r2SCAN with a full core hole run on InGaZnO4 (amorphous, low density, 5.24 g/cm³), mean spectrum of 8 random O atoms, pristine, quenched model 7, 1 eV broadening, energies calibrated against the measured ZnO peak (remark: such values missed their lab check; a learned potential made the glass) finished: onset of the O K-edge absorption (where the cross-section reaches 0.25 Mb) = 532.40 eV, centroid of the O K-edge absorption (over 528 to 548 eV) = 538.67 eV, peak energy of the O K-edge absorption (the only peak) = 535.3 eV